Calculated properties

1. MgZnO2 (C2/m), at 2.5 GPa: r2SCAN meta-GGA unit-cell edge length a 9.901 angstrom, b-axis lattice constant 2.985 angstrom, unit-cell edge length c 5.160 angstrom, calculated density 5.382 g/cc, avg. NN distance r_NN 2.098 angstrom, minimum distance from Zn to its nearest neighbors 2.118 angstrom
2. Al₃As₂B₂P₃ (R3m, no. 160): r2SCAN meta-GGA unit-cell edge length a 3.671 angstrom, unit-cell edge length c 45.81 angstrom, calculated density 3.218 g/cc, avg. NN distance r_NN 2.183 angstrom